Calculations on AlCsSSe (P21/c) with DD-r2SCANH with spin-orbit coupling yield a difference between the lowest direct and fundamental band gaps (E_dir − E_g) in DD-r2SCANH of 0.00 eV.
With DD-r2SCANH with spin-orbit coupling, we obtain for CsS3Sn2Tl (C2) a difference between the lowest direct and fundamental band gaps (E_dir − E_g) in DD-r2SCANH of 0.16 eV.
With DD-r2SCANH with spin-orbit coupling, we obtain for GeLi3Rh3Sn2TiZr2 (Imm2) a difference between the lowest direct and fundamental band gaps (E_dir − E_g) in DD-r2SCANH of 0.03 eV.
Calculations on platinum diselenide (R-3m) with DD-r2SCANH with spin-orbit coupling yield a difference between the lowest direct and fundamental band gaps (E_dir − E_g) in DD-r2SCANH of 0.44 eV.
Calculations on Pb4MgSeS4 (I4/m) with DD-r2SCANH with spin-orbit coupling yield a difference between the lowest direct and fundamental band gaps (E_dir − E_g) in DD-r2SCANH of 0.11 eV.
With DD-r2SCANH with spin-orbit coupling, we obtain for InPS4 (I-4) a difference between the lowest direct and fundamental band gaps (E_dir − E_g) in DD-r2SCANH of 0.12 eV.
Calculations on GaAlH4SeSBrCl5 (P1) with DD-r2SCANH with spin-orbit coupling yield a difference between the lowest direct and fundamental band gaps (E_dir − E_g) in DD-r2SCANH of 0.00 eV.
Calculations on Ga4GeO4 (I-4) with DD-r2SCANH with spin-orbit coupling yield a difference between the lowest direct and fundamental band gaps (E_dir − E_g) in DD-r2SCANH of 0.40 eV.
With DD-r2SCANH, we obtain for scheelite-type lithium scandium tetrafluoride a difference between the lowest direct and fundamental band gaps (E_dir − E_g) in DD-r2SCANH of 0.07 eV.
Calculations on InPSi2 (P21/m) with DD-r2SCANH with spin-orbit coupling yield a difference between the lowest direct and fundamental band gaps (E_dir − E_g) in DD-r2SCANH of 0.02 eV.
Calculations on CdAl4As4S (R3m) with DD-r2SCANH with spin-orbit coupling yield a difference between the lowest direct and fundamental band gaps (E_dir − E_g) in DD-r2SCANH of 0.15 eV.
Calculations on AlGaSe3 (Cc) with DD-r2SCANH with spin-orbit coupling yield a difference between the lowest direct and fundamental band gaps (E_dir − E_g) in DD-r2SCANH of 0.03 eV.
With DD-r2SCANH, we obtain for Mg3P2 (Ia-3) a difference between the lowest direct and fundamental band gaps (E_dir − E_g) in DD-r2SCANH of 0.00 eV.
With DD-r2SCANH with spin-orbit coupling, we obtain for As2In2SSe2Zn3 (Imm2) a difference between the lowest direct and fundamental band gaps (E_dir − E_g) in DD-r2SCANH of 0.02 eV.
Calculations on forsterite (magnesium orthosilicate) with DD-r2SCANH yield a difference between the lowest direct and fundamental band gaps (E_dir − E_g) in DD-r2SCANH of 0.00 eV.
Calculations on WAsS2 (P3) with DD-r2SCANH with spin-orbit coupling yield a difference between the lowest direct and fundamental band gaps (E_dir − E_g) in DD-r2SCANH of 0.63 eV.
Calculations on rubidium niobate (Cc) with DD-r2SCANH with spin-orbit coupling yield a difference between the lowest direct and fundamental band gaps (E_dir − E_g) in DD-r2SCANH of 0.30 eV.
Calculations on (C2H6)(CH4)(HCl)2(PBrF2) (P1) with DD-r2SCANH with spin-orbit coupling yield a difference between the lowest direct and fundamental band gaps (E_dir − E_g) in DD-r2SCANH of 0.03 eV.
Calculations on sodium tantalate (R3c) with DD-r2SCANH with spin-orbit coupling yield a difference between the lowest direct and fundamental band gaps (E_dir − E_g) in DD-r2SCANH of 0.00 eV.
Calculations on ZnAlF5 (C2/c) with DD-r2SCANH with spin-orbit coupling yield a difference between the lowest direct and fundamental band gaps (E_dir − E_g) in DD-r2SCANH of 0.01 eV.
With DD-r2SCANH with spin-orbit coupling, we obtain for CdF5InOZn (Cmmm) a difference between the lowest direct and fundamental band gaps (E_dir − E_g) in DD-r2SCANH of 0.60 eV.
Calculations on CdGa4N4O (P3m1) with DD-r2SCANH with spin-orbit coupling yield a difference between the lowest direct and fundamental band gaps (E_dir − E_g) in DD-r2SCANH of 0.00 eV.
With DD-r2SCANH with spin-orbit coupling, we obtain for Ga8Se5Te7 (P1) a difference between the lowest direct and fundamental band gaps (E_dir − E_g) in DD-r2SCANH of 0.02 eV.
Calculations on SrSiTeO6 (P312) with DD-r2SCANH with spin-orbit coupling yield a difference between the lowest direct and fundamental band gaps (E_dir − E_g) in DD-r2SCANH of 0.16 eV.
With DD-r2SCANH with spin-orbit coupling, we obtain for SnP2S6 (R3) a difference between the lowest direct and fundamental band gaps (E_dir − E_g) in DD-r2SCANH of 0.19 eV.
With DD-r2SCANH with spin-orbit coupling, we obtain for Br3Cl3INb2TaTe (Cm) a difference between the lowest direct and fundamental band gaps (E_dir − E_g) in DD-r2SCANH of 0.00 eV.
Calculations on gahnite (zinc aluminate) with DD-r2SCANH with spin-orbit coupling yield a difference between the lowest direct and fundamental band gaps (E_dir − E_g) in DD-r2SCANH of 0.00 eV.
With DD-r2SCANH with spin-orbit coupling, we obtain for C2N4Th (Fddd) a difference between the lowest direct and fundamental band gaps (E_dir − E_g) in DD-r2SCANH of 0.08 eV.
Calculations on Al2CuNaTe4 (I-42m) with DD-r2SCANH with spin-orbit coupling yield a difference between the lowest direct and fundamental band gaps (E_dir − E_g) in DD-r2SCANH of 0.00 eV.
Calculations on Be3P4SeSn2 (I-4m2) with DD-r2SCANH with spin-orbit coupling yield a difference between the lowest direct and fundamental band gaps (E_dir − E_g) in DD-r2SCANH of 0.29 eV.
With DD-r2SCANH with spin-orbit coupling, we obtain for Fe3RuS8 (P2/m) a difference between the lowest direct and fundamental band gaps (E_dir − E_g) in DD-r2SCANH of 0.45 eV.
With DD-r2SCANH, we obtain for lithium hydride (P63/mmc) a difference between the lowest direct and fundamental band gaps (E_dir − E_g) in DD-r2SCANH of 1.41 eV.